Simulation summary

aqueous conversion of [Fe(C2H4NO2)3] (distorted octahedral, sextet, ligand bound by 3 amine N and 3 carboxyl O) to [Fe(C2H4NO2)3] (octahedral, doublet, ligand bound by 3 amine N and 3 carboxyl O), ligand, in any protonation state: glycinate
functional: LC-ωPBE-D3(BJ)/SMD//B3LYP-D4 with no outer waters
remark: not checked against measurements
standard Gibbs energy change at 25 °C: 7.7 kJ/mol

aqueous conversion of [Bi(C2H8N2)2(H2O)4]³⁺ (distorted dodecahedral, singlet, ligand bound by 4 amine N) to [Bi(C2H8N2)2(H2O)3]³⁺ (pentagonal bipyramidal, singlet, ligand bound by 4 amine N), balanced by liquid water; ligand, in any protonation state: ethylenediamine
functional: r²SCAN-D4/SMD//B3LYP-D4 with no outer waters
remark: not checked against measurements
standard Gibbs energy change at 25 °C: -7.0 kJ/mol

the aqueous conversion of [Ru(H2PO4)(OH)3(H2O)2] (octahedral, triplet, ligand bound by 1 phosphoryl O, protonated at phosphoryl O ×2) to [Ru(H2PO4)(OH)3(H2O)] (trigonal bipyramidal, singlet, ligand bound by 1 phosphoryl O, protonated at phosphoryl O ×2), balanced by liquid water; ligand, in any protonation state: phosphate
functional: ωB97M-V/SMD//B3LYP-D4 with 12 explicit outer waters and a learned potential's vibrations
remark: not checked against measurements; unsure by about 10 kJ/mol
standard Gibbs energy change at 25 °C: 11.0 kJ/mol

the aqueous conversion of [Au(C3H2O4)(OH)(H2O)] (square planar, singlet, ligand bound by 2 carboxyl O) to [Au(C3H3O4)(OH)2] (square planar, singlet, ligand bound by 2 carboxyl O, protonated at carboxyl O), balanced by liquid water; ligand, in any protonation state: malonate
functional: PBE0-D3(BJ)/SMD//B3LYP-D4 with no outer waters
remark: not checked against measurements
standard Gibbs energy change at 25 °C: 14.9 kJ/mol

aqueous conversion of [Ge(HPO4)(H2PO4)(OH)3(H2O)]²⁻ (octahedral, singlet, ligand bound by 2 phosphoryl O, protonated at phosphoryl O ×3) to [Ge(HPO4)2(OH)2]²⁻ (tetrahedral, singlet, ligand bound by 2 phosphoryl O, protonated at phosphoryl O ×2), balanced by liquid water; ligand, in any protonation state: phosphate
functional: LC-ωPBE-D3(BJ)/SMD//B3LYP-D4 with no outer waters
remark: not checked against measurements
standard Gibbs energy change at 25 °C: -24.9 kJ/mol

the aqueous conversion of [Pb(C2H4NO2)2] (distorted seesaw, singlet, ligand bound by 2 amine N and 2 carboxyl O) to [Pb(C2H4NO2)2(H2O)] (square pyramidal, singlet, ligand bound by 2 amine N and 2 carboxyl O), balanced by liquid water; ligand, in any protonation state: glycinate
functional: r²SCAN-D4/SMD//B3LYP-D4 with no outer waters
remark: not checked against measurements
standard Gibbs energy change at 25 °C: 14.0 kJ/mol

the aqueous conversion of [Cd(C6H5O2)(H2O)4]⁺ (octahedral, singlet, ligand bound by 1 phenolic O and 1 phenolic OH, protonated at coordinated phenolic O) to [Cd(C6H5O2)(H2O)5]⁺ (octahedral, singlet, ligand bound by 1 phenolic O, protonated at phenolic O), balanced by liquid water; ligand, in any protonation state: catecholate
functional: ωB97M-V/SMD//B3LYP-D4 with 12 explicit outer waters and a learned potential's vibrations
remark: not checked against measurements; unsure by about 10 kJ/mol
standard Gibbs energy change at 25 °C: 10.0 kJ/mol

the aqueous conversion of [Ca(C6H5O7)(OH)(H2O)3]²⁻ (distorted capped trigonal prismatic, singlet, ligand bound by 1 alcohol OH and 2 carboxyl O, protonated at coordinated alcohol O) to [Ca(C6H5O7)(OH)(H2O)2]²⁻ (octahedral, singlet, ligand bound by 1 alcohol OH and 2 carboxyl O, protonated at coordinated alcohol O), balanced by liquid water; ligand, in any protonation state: citrate
functional: r²SCAN-D4/SMD//B3LYP-D4 with no outer waters
remark: not checked against measurements
standard Gibbs energy change at 25 °C: 20.9 kJ/mol

aqueous conversion of [Ba(H2SiO4)(H2O)8] (capped square antiprismatic, singlet, ligand bound by 1 O, protonated at O ×2) to [Ba(H3SiO4)(OH)(H2O)6] (dodecahedral, singlet, ligand bound by 1 O, protonated at O ×3), balanced by liquid water; ligand, in any protonation state: silicate
functional: ωB97M-V/SMD//B3LYP-D4 with 12 explicit outer waters and a learned potential's vibrations
remark: not checked against measurements; unsure by about 10 kJ/mol
standard Gibbs energy change at 25 °C: 7.0 kJ/mol

aqueous conversion of [Sn(C2O4)(OH)]⁻ (distorted trigonal pyramidal, singlet, ligand bound by 2 carboxyl O) to [Sn(C2O4)(OH)(H2O)]⁻ (seesaw, singlet, ligand bound by 2 carboxyl O), balanced by liquid water; ligand, in any protonation state: oxalate
functional: ωB97M-V/SMD//B3LYP-D4 with no outer waters
remark: not checked against measurements
standard Gibbs energy change at 25 °C: 7.5 kJ/mol

aqueous conversion of [Sn(C6H6O7)(H2O)] (distorted seesaw, singlet, ligand bound by 1 alcohol OH and 2 carboxyl O, protonated at carboxyl O and coordinated alcohol O) to [Sn(C6H6O7)(H2O)] (seesaw, singlet, ligand bound by 1 alcohol O and 2 carboxyl O, protonated at carboxyl O ×2), ligand, in any protonation state: citrate
functional: r²SCAN-D4/SMD//B3LYP-D4 with no outer waters
remark: not checked against measurements
standard Gibbs energy change at 25 °C: -2.2 kJ/mol

the aqueous conversion of [VCl2(OH)2(H2O)2]⁻ (octahedral, triplet) to [VCl2(OH)2]⁻ (tetrahedral, triplet), balanced by liquid water
functional: ωB97M-V/SMD//B3LYP-D4 with no outer waters
remark: not checked against measurements
standard Gibbs energy change at 25 °C: 13.3 kJ/mol

aqueous conversion of [Sc(NO3)(OH)(H2O)4]⁺ (distorted pentagonal bipyramidal, singlet, ligand bound by 2 O) to [Sc(NO3)(OH)(H2O)3]⁺ (octahedral, singlet, ligand bound by 2 O), balanced by liquid water; ligand, in any protonation state: nitrate
functional: ωB97M-V/SMD//B3LYP-D4 with no outer waters
remark: not checked against measurements
standard Gibbs energy change at 25 °C: 20.4 kJ/mol

aqueous conversion of [Te(H2PO4)(OH)3] (seesaw, singlet, ligand bound by 1 phosphoryl O, protonated at phosphoryl O ×2) to [Te(H2PO4)(OH)3(H2O)] (square pyramidal, singlet, ligand bound by 1 phosphoryl O, protonated at phosphoryl O ×2), balanced by liquid water; ligand, in any protonation state: phosphate
functional: r²SCAN-D4/SMD//B3LYP-D4 with no outer waters
remark: not checked against measurements
standard Gibbs energy change at 25 °C: 6.1 kJ/mol

aqueous conversion of [As(C2H3O2)2(OH)] (trigonal pyramidal, singlet, ligand bound by 2 carboxyl O) to [As(C2H3O2)2(OH)(H2O)] (seesaw, singlet, ligand bound by 2 carboxyl O), balanced by liquid water; ligand, in any protonation state: acetate
functional: r²SCAN-D4/SMD//B3LYP-D4 with no outer waters
remark: not checked against measurements
standard Gibbs energy change at 25 °C: 23.9 kJ/mol

aqueous conversion of [Hf(C4H4O4)(OH)2(H2O)2] (octahedral, singlet, ligand bound by 2 carboxyl O) to [Hf(C4H5O4)(OH)3(H2O)2] (octahedral, singlet, ligand bound by 1 carboxyl O, protonated at carboxyl O), balanced by liquid water; ligand, in any protonation state: succinate
functional: LC-ωPBE-D3(BJ)/SMD//B3LYP-D4 with no outer waters
remark: not checked against measurements
standard Gibbs energy change at 25 °C: 17.7 kJ/mol

the aqueous conversion of [Zr(C9H6NO)(OH)(H2O)4]²⁺ (distorted pentagonal bipyramidal, singlet, ligand bound by 1 phenolic O and 1 ring N) to [Zr(C9H7NO)(OH)2(H2O)5]²⁺ (dodecahedral, singlet, ligand bound by 1 phenolic O, protonated at ring N), balanced by liquid water; ligand, in any protonation state: 8-hydroxyquinolinate
functional: r²SCAN-D4/SMD//B3LYP-D4 with no outer waters
remark: not checked against measurements
standard Gibbs energy change at 25 °C: 8.9 kJ/mol